Calculated properties

| Compound | Space group | Method | Result |
|---|---|---|---|
| Rh3H8 | #221 | r2SCAN meta-GGA | volumetric mass density 7.11 g/cm³; decomposition energy ΔEd (compound minus competing phases) -23 meV atom⁻¹; energy of cohesion 3.21 eV atom⁻¹; DOS(EF) 0.29 per eV per atom |
| Fr2SnBi2 | Ibam | r²SCAN+rVV10 | cell volume per atom 50.4 Å³/atom |
| chalcopyrite CuBSe2 | I-42d | HSE06 hybrid DFT | calculated Eg 2.38 eV |
| CsAl3 | #119 | r2SCAN meta-GGA | magnetic moment per atom 0.00 μB/atom |